- Ta4GeB (P4/mcc): r²SCAN mean Bader basin volume (Ta) 15.6 Å³, mean Bader basin volume (Ge) 17.0 Å³, mean Bader basin volume (B) 11.2 Å³
- Zr6VRu5 (Immm): r²SCAN plasma frequency 3.23 eV, rms Fermi velocity 4.53 ×10⁵ m/s, resistivity times mean free path 23.5 ×10⁻¹⁶ Ω m², lowest plasma frequency 3.09 eV, highest plasma frequency 3.47 eV, resistivity times mean free path along best axis 21.2 ×10⁻¹⁶ Ω m²
- Sr$_2$Cu$_4$GeSi$_3$ (P$\bar{4}$m2): r²SCAN (remark: metallic, and in good metals electrons carry most of the heat) bulk over shear modulus 1.77, longitudinal sound speed 5.24 km/s, transverse sound speed 2.97 km/s, mean sound speed 3.31 km/s, Debye temperature 379 K, minimum lattice thermal conductivity 0.92 W/(m K)
- V3CrGa2N2 (P3m1): r²SCAN formation energy -0.76 eV per atom
- CsRb$_3$K$_2$F$_6$ (C2/m): r²SCAN energy above hull 15 meV/atom, cohesive energy 3.70 eV/atom, density 3.66 g/cm³
- Ba$_2$LuO$_4$ (I4/mmm): HSE theoretical band gap 0.22 eV
- SrCa$_4$O$_5$ (C2/m): r2SCAN+SOC valence spin splitting 0.00 meV, valence spin splitting coefficient α 0.00 eV Å, conduction spin splitting 0.00 meV, conduction spin splitting coefficient α 0.00 eV Å
- RbH (Pm$\bar{3}$m): r²SCAN energy above hull 36 meV/atom, cohesive energy 1.76 eV/atom, density 3.16 g/cm³ [experimental value: RbH (Fm-3m): cohesive energy = 1.82 eV per atom; RbH (cubic, Fm-3m): density = 2.6 g/cm³ (298 K)]